Computed values

At the r2SCAN+rVV10 level, bis(ethylcyclopentadienyl)ruthenium adsorbed on a full inhibitor layer of methanesulfonic acid (bound by MeSO3H + NH2* → CH3SO3* + NH3; 3.4 per nm²), less one molecule per cell, on non-crystalline Si3N4 with 4.3 surface NH2 and 4.3 surface NH per square nanometer (lateral cell area: 1.16 nm²) (remark: one patch of a glass that a learned potential made; the slab has a lower form) shows a d(C_ads–H_surf), shortest of 2.33 Å, a z-position of the precursor Ru relative to the top heavy atom of the undisturbed layer of 1.1 Å and a net Bader charge on the adsorbed molecule of 0.04 e. According to r2SCAN+rVV10, 1,3-dimethylimidazol-2-ylidene adsorbed on methyl-terminated amorphous SiO2 with residual OH (2.8 Si-CH3 and 1.4 OH per nm²), a model of SiOCH (lateral cell area: 1.45 nm²) (remark: one patch of a glass that a learned potential made; the slab may have a lower form) has a d(C_ads–H_surf), shortest of 1.59 Å and a net Bader charge on the adsorbed molecule of 0.16 e.